We ran GGA-PBEsol on tetragonal GeGa2Te4 (I-4, No. 82) (remark: doubtful: the cell is unstable against strain in DFT) and found that its elastic stiffness constant C11 is 33.98 GPa, its elastic stiffness constant C12 is 13.96 GPa, its elastic stiffness constant C13 is 23.96 GPa, its elastic stiffness constant C33 is 28.43 GPa and its elastic stiffness constant C44 is -8.99 GPa.

When trigonal NaLiCuF6 (P312, No. 149) is calculated with GGA-PBEsol (remark: doubtful: the cell is unstable against strain in DFT), the elastic stiffness constant C11 is 12.20 GPa, the elastic stiffness constant C12 is 82.59 GPa, the elastic stiffness constant C13 is 20.43 GPa, the elastic stiffness constant C33 is 40.93 GPa and the elastic stiffness constant C44 is 14.67 GPa.

We ran GGA-PBEsol on tetragonal Ca4Sn2N (I41/amd, No. 141) (remark: doubtful: the cell is unstable against strain in DFT) and found that its elastic stiffness constant C11 is 97.73 GPa, its elastic stiffness constant C12 is 25.25 GPa, its elastic stiffness constant C13 is 31.75 GPa, its elastic stiffness constant C33 is 75.73 GPa and its elastic stiffness constant C44 is -21.74 GPa.

When tetragonal BaY4In5 (P4/mmm, No. 123) is calculated with PET-MAD-S 1.6 (machine-learned potential), the elastic stiffness constant C11 is 41.48 GPa, the elastic stiffness constant C12 is 50.44 GPa, the elastic stiffness constant C13 is 43.91 GPa, the elastic stiffness constant C33 is 64.56 GPa and the elastic stiffness constant C44 is 35.65 GPa.